Computed values

Formula, Symmetry, Case, Method, Result
SrScSn2Si2, Amm2, -, revTPSS, N(E) within ~0.2 eV of E_F 0.421 states/eV per atom
Cu7GeSi, #156, same cell size and shape as Co7GeSi, PBEsol, N(E) within ~0.2 eV of E_F 0.230 states/eV per atom
FeS, P63/mmc, -, WC, N(E) within ~0.2 eV of E_F 1.054 states/eV per atom; mean Fermi velocity ⟨v_F⟩ 2.498 10⁵ m/s; spin polarization ratio near the Fermi energy -14.40 %
Ba2CuTe3, #174, -, SCAN, N(E) within ~0.2 eV of E_F 0.950 states/eV per atom